Simulation summary

crystal & space group & system & functional & remark & highest zone-center phonon [cm⁻¹] \\
\hline
MgNbRuIr & F-43m & - & PET-OMAD-S (machine-learned potential) & without LO-TO splitting & 331 \\
InGaAl4P2Bi4 & #8 & - & PET-OMat-S (machine-learned potential) & without LO-TO splitting & 405 \\
W2Nb5 & R-3m & - & PBEsol & without LO-TO splitting & 243 \\
Bi4As2Se3 & #164 & - & LDA & without LO-TO splitting & 176 \\
Na2CdSnO4 & I-4 & - & r2SCAN & without LO-TO splitting & 661 \\
SrPdCu4 & P-6m2 & - & PET-OMat-S (machine-learned potential) & without LO-TO splitting & 230 \\
Ta5V & #65 & +2.25% biaxial strain in (010), no Poisson relaxation & SevenNet-l3i5 (machine-learned potential) & without LO-TO splitting & 194 \\
Mg3MoP4 & Pmn21 & +1% uniaxial strain along [100] & PET-OMAD-S (machine-learned potential) & without LO-TO splitting & 423 \\
CaMg2Pd3 & P4/mmm & - & optPBE-vdW & without LO-TO splitting & 274 \\
B2 NiMn & - & [001] axis strained uniaxially by +4.5% & MEAM (force field) & without LO-TO splitting & 336 \\
Cs3TaS2Se2 & Fmm2 & +1% biaxial strain in the (001) plane & HSE06 & without LO-TO splitting & 436 \\
GdSnN & #129 & at 2 GPa & MACE-MPA-0 (machine-learned potential) & without LO-TO splitting & 502 \\